Calculated properties

- CrSe2, sheet, +1% uniaxial strain in its plane, at right angles to a shortest lattice vector: PBE density of electronic states g(E) within roughly 0.2 eV on either side of the Fermi level 0.777 states/eV per atom, spin polarisation near the Fermi level 85.02 %, max. atomic spin moment ms 2.361 μB, E(ε) − E(0) 0.541 meV atom⁻¹, uniaxial membrane stress (negative in compression) 0.496 N/m